With DFT (LDA), we obtain for a (110)-oriented film of WGeSi (about 9 Å thick, with Sn for the outermost Ge) a density of states N(E) averaged over approximately EF ± 0.2 eV of 0.661 states/eV per atom.
With vdW-DF-C09, we obtain for a 2D sheet of HfTe2 (hafnium ditelluride) (P63mc) (2 layers) a density of states N(E) averaged over approximately EF ± 0.2 eV of 0.273 states/eV per atom.
With r2SCAN+D3(BJ), we obtain for β-LiPb (Pm-3m) a density of states N(E) averaged over approximately EF ± 0.2 eV of 0.320 states/eV per atom and an average vF of 15.01 10⁵ m/s.
Calculations on ZrTiSi4 (010) (Amm2) (5.4 Å film) with DFT (r2SCAN) yield a density of states N(E) averaged over approximately EF ± 0.2 eV of 0.745 states/eV per atom.
Calculations on the (0001) surface of gray antimony (Sb) (14.7 Å film) with DFT-PBE (remark: doubtful: the k-mesh, or the interpolation on it, may be too coarse) yield a density of states N(E) averaged over approximately EF ± 0.2 eV of 0.109 states/eV per atom.
Calculations on TiTaSi4 (110) (F222) (8.3 Å film) with DFT-PBEsol yield a density of states N(E) averaged over approximately EF ± 0.2 eV of 0.547 states/eV per atom.
Calculations on HfZrNbN3 (Imm2) with DFT-PBEsol yield a density of states N(E) averaged over approximately EF ± 0.2 eV of 0.319 states/eV per atom.
Calculations on Zr3CN2 (001) (I4/mmm) (7.0 Å film) with DFT-PBE yield a density of states N(E) averaged over approximately EF ± 0.2 eV of 0.256 states/eV per atom.
With DFT (LDA), we obtain for BaTl2 (10-10) (P63/mmc) (18.2 Å film) a density of states N(E) averaged over approximately EF ± 0.2 eV of 0.673 states/eV per atom.
With rSCAN, we obtain for fluorite-type Al2Cu (Fm-3m) a density of states N(E) averaged over approximately EF ± 0.2 eV of 0.269 states/eV per atom and an average vF of 11.91 10⁵ m/s.
With PBE+rVV10L, we obtain for the (001) surface of ZrSi2 (zirconium disilicide) (Cmcm) (5.5 Å film) a density of states N(E) averaged over approximately EF ± 0.2 eV of 0.480 states/eV per atom.
With DFT-PBE, we obtain for the (100) surface of WMoSi4 (C2/m) (11.7 Å film) a density of states N(E) averaged over approximately EF ± 0.2 eV of 0.403 states/eV per atom.
With DFT-PBE, we obtain for the (10-10) surface of anti-CdI2-type Ti2O (P-3m1) (12.9 Å film) a density of states N(E) averaged over approximately EF ± 0.2 eV of 1.046 states/eV per atom.
Calculations on the (11-20) surface of TaVN2 (P-6m2) (8.6 Å film) with DFT-PBEsol yield a density of states N(E) averaged over approximately EF ± 0.2 eV of 0.642 states/eV per atom.
Calculations on Ga3NAs2 (Imm2) with PBEsol+D3(BJ) yield a density of states N(E) averaged over approximately EF ± 0.2 eV of 0.038 states/eV per atom.
With PBE+rVV10L, we obtain for the (110) surface of MoNiSi (F-43m) (9.9 Å film) a density of states N(E) averaged over approximately EF ± 0.2 eV of 1.081 states/eV per atom, a degree of spin polarisation around EF of 43.94 % and a highest spin magnetic moment among all atomic sites of 0.948 μB.
With DFT-PBE, we obtain for the (001) surface of C54 TiGe2 (Fddd) (8.8 Å film) a density of states N(E) averaged over approximately EF ± 0.2 eV of 0.935 states/eV per atom.
With DFT-PBE, we obtain for Pt2Si3 (0001) (P63/mmc) (12.1 Å film) a density of states N(E) averaged over approximately EF ± 0.2 eV of 0.305 states/eV per atom.
Calculations on CoAuSi2 (Pmn21) with DFT (LDA) yield a density of states N(E) averaged over approximately EF ± 0.2 eV of 0.326 states/eV per atom.
Calculations on FePtNi2 (110) (Pmmm) (8.3 Å film) with vdW-DF-cx yield a density of states N(E) averaged over approximately EF ± 0.2 eV of 1.087 states/eV per atom, a degree of spin polarisation around EF of -56.34 % and a highest spin magnetic moment among all atomic sites of 3.003 μB.
With DFT-PBE, we obtain for MnFeCo (100) (Fmm2) (6.8 Å film) a density of states N(E) averaged over approximately EF ± 0.2 eV of 1.178 states/eV per atom, a degree of spin polarisation around EF of -17.94 % and a highest spin magnetic moment among all atomic sites of 4.183 μB.
With DFT (r2SCAN), we obtain for the (010) surface of In2GaN2As (Imm2) (5.6 Å film) a density of states N(E) averaged over approximately EF ± 0.2 eV of 0.192 states/eV per atom.
Calculations on Co3Ag (100) (I4/mmm) (3.7 Å film) with PW91 yield a density of states N(E) averaged over approximately EF ± 0.2 eV of 1.092 states/eV per atom, a degree of spin polarisation around EF of -67.09 % and a highest spin magnetic moment among all atomic sites of 1.838 μB.
With DFT-PBE, we obtain for rutile ruthenium dioxide (001) (6.2 Å film) a density of states N(E) averaged over approximately EF ± 0.2 eV of 0.576 states/eV per atom.
With DFT-PBEsol, we obtain for Fe2Co (100) (Fmmm) (5.6 Å film) a density of states N(E) averaged over approximately EF ± 0.2 eV of 1.102 states/eV per atom, a degree of spin polarisation around EF of -60.08 % and a highest spin magnetic moment among all atomic sites of 2.852 μB.
With DFT-PBEsol, we obtain for TiMo2Si6 (C222) a density of states N(E) averaged over approximately EF ± 0.2 eV of 0.390 states/eV per atom.
With PBE+D3(BJ), we obtain for a 2D sheet of beta-Bi2Pd (2 layers) a density of states N(E) averaged over approximately EF ± 0.2 eV of 0.487 states/eV per atom.
Calculations on TiWGe (10-10) (P-62m) (6.1 Å film) with DFT-PBEsol yield a density of states N(E) averaged over approximately EF ± 0.2 eV of 0.945 states/eV per atom.
With DFT-PBEsol, we obtain for the (001) surface of RhGe (rhodium germanide) (Pnma) (9.7 Å film) a density of states N(E) averaged over approximately EF ± 0.2 eV of 0.524 states/eV per atom.
With PW91, we obtain for SrAl2Si2 (10-11) (P-3m1) (9.7 Å film) a density of states N(E) averaged over approximately EF ± 0.2 eV of 0.059 states/eV per atom.
With DFT-PBE, we obtain for a (10-11) film of In (about 12 Å thick, with Sb for the outermost In) a density of states N(E) averaged over approximately EF ± 0.2 eV of 0.481 states/eV per atom.
Calculations on a 2D sheet of NbSSe (P-3m1) (4 layers) with vdW-DF-cx yield a density of states N(E) averaged over approximately EF ± 0.2 eV of 0.870 states/eV per atom.